Simulation summary

compound & symmetry & case & functional & remark & result \\
\hline
wurtzite GaN & P63mc & Be on Ga's site next to Mn on Ga's site, charge +1, spin 1, about Cs symmetry, nucleus: Ga with 4 N at 1.93 to 2.01 Å, 3.2 Å from the atom with the most spin, mean of 2 alike & DD-PBE0 on HSE06 geometries & - & quadrupole coupling eQVzz/h of ⁶⁹Ga 21.6 MHz; net spin on the atom (in its Voronoi cell) 0.008 electrons \\
AlN(10-10) with 1 ML NH$_{2}$ atop surface Al and 1 ML H atop surface N (one per site) & - & band of the bend of NH bonded to Al and Si (one mode per cell) at the reacting site after the step N-H* + SiMe3(NMe2) → N-SiMe3* + HNMe2, 0.9 nm² cell & rev-vdW-DF2 & not checked against measurements; the product may have lower forms & infrared intensity (per cell, field normal to the surface) 37 km/mol \\
OH(ads) on (Al,Rh)-terminated RhAl(110) with Al(CH$_{3}$)(ads) already present at 5.9 nm⁻² & - & 1.01 nm² cell & optB88-vdW//rev-vdW-DF2 & the same calculation in rev-vdW-DF2 missed its lab check on clean surfaces; the surface itself rearranges & formation energy (against H2O(g) and H2(g)) -0.82 eV; change in adsorption energy from the clean surface (positive if weaker) -0.06 eV \\
NH$_{2}$/NH-terminated β-Si$_{3}$N$_{4}$(0001) (6.0 NH$_{2}$ nm⁻², 6.0 NH nm⁻²) & - & band of the symmetric C-H stretch of CH2 bonded to two C (one mode per cell) at the reacting site after the step N-H* + Ru(EtCp)(dmpd) → N-Ru(EtCp)* + Hdmpd (dmpd = 2,4-dimethylpentadienyl), 1.5 nm² cell & DFT (PBEsol) & such values missed their lab check in r2SCAN+rVV10; the product may have lower forms & harmonic wavenumber 2914 cm-1 \\
RuCp2 adsorbed on bare NiSi(010), in the setting Pnma, whose b is the shortest axis & - & coverage 0.89 per nm², intact & rev-vdW-DF2 & may include a relaxation of the slab itself; partly dissociated, with a bond stretched by over 18%; the thin slab distorts; the surface is metastable, as it has a lower form & shortest bond from adsorbate Ru to surface Si 2.35 Å \\
amorphous GaZnO_x (Ga/Zn = 2/1) & - & O atom (neighbours Ga at 1.86 Å (which has 5 O), Ga at 1.87 Å (4 O), Ga at 1.88 Å (3 O); 2.85 Å from the defect) at an O vacancy (charge +1; the missing O was bonded to 3 Ga; nearest metals Ga at 1.6 Å, Ga at 2.1 Å, Ga at 2.2 Å, Ga at 3.1 Å and Zn at 3.3 Å) & HSE06 on r²SCAN geometries & a learned potential made the glass; this form is never the stable one in HSE06 & net s spin on the atom (in its PAW sphere) 0.006 electrons; net p spin on the atom (in its PAW sphere) 0.051 electrons \\
Ga_As near the interface of Al$_{2}$O$_{3}$-capped, cation-terminated In$_{0.5}$Ga$_{0.5}$As(001) & - & 2.6 Å into the In0.5Ga0.5As from interface 1, the upper cation-terminated (001) face of In0.5Ga0.5As against Al2O3, at a site bonded to 2 Ga + 2 In & HISS & one site in one model; shallow levels aren't counted; includes a wider rearrangement of the stack; its depth differs with its charge & stable charge with the Fermi level at the VBM of In0.5Ga0.5As 2 e; stable charge with the Fermi level at the CBM of In0.5Ga0.5As 0.00 e \\
zinc-blende GaP & F-43m & Cd on Ga's site next to N on P's site, charge -1, C3v symmetry, local vibrational mode: the highest of 2, 2-fold degenerate & RPBE at r²SCAN's lattice & - & harmonic wavenumber (64-site cell, one k-point) 532 cm-1 \\
gas-phase transition state of RuCl4 + N2O -> RuOCl4 + N2 (O transfer) & - & singlet path & ωB97X-D3(BJ) & spin-contaminated & magnitude of the imaginary frequency 774 cm-1; Cl-O distance (additional bond between the two reactants) 4.05 Å; Cl-O Mayer bond order (additional bond between the two reactants) 0.12; total Hirshfeld charge on the first reactant's atoms -0.07 e; magnitude of the net spin population on the first reactant's atoms 0.10 \\
gaseous GeMe3(SiMe3) & - & name: trimethyl(trimethylsilyl)germane & G0W0@ωB97X-D3(BJ)//ωB97X-D3(BJ) & not checked against measurements & binding energy of occupied level 10 (counted from the highest, with levels of like energy grouped) 21.9 eV; binding energy of occupied level 11 (counted from the highest, with levels of like energy grouped) 22.7 eV \\
Ga vacancy with added H near the interface of Al$_{2}$O$_{3}$ on GaN(0001) & - & 0.8 Å into the GaN from interface 1, the Ga face, (0001), of GaN against Al2O3 & HSE06 hybrid DFT & one site in one model; this method missed its lab check & isotropic N-14 hyperfine coupling of the atom with the most spin (charge state -1) 34.4 MHz \\
Ti3SiC2 & P63/mmc & Ag on Ti's site, the lowest of the inequivalent sites & r2SCAN meta-GGA & - & Bader charge of Ag 0.06 e; magnetic moment of Ag 0 μB; relaxation volume 4.0 Å³; shortest Ag-C distance 2.40 Å; shortest Ag-Si distance 2.63 Å; shortest Ag-Ti distance 3.08 Å \\